Computed values

compound; space group; theory; result
Ti₃As₂Se; #194; r2SCAN; "maximum atomic magnetic moment μ_max 0.53 μ_B; magnetization 0.00 T; absolute DOS spin polarization at EF 0.0 %; min(E_non-FM) − EFM -9 meV per magnetic atom"
CoMn₂Ba₂As₂O₂; #139; r2SCAN; "maximum atomic magnetic moment μ_max 3.96 μ_B; magnetization 0.00 T; min(E_non-FM) − EFM -241 meV per magnetic atom"
CrMn₃RbS₄; #3; r2SCAN; "maximum atomic magnetic moment μ_max 3.90 μ_B; magnetization 0.00 T"
MnNiSe₂; #51; r2SCAN+rVV10; "maximum atomic magnetic moment μ_max 4.19 μ_B; magnetization 0.00 T; min(E_non-FM) − EFM -97 meV per magnetic atom"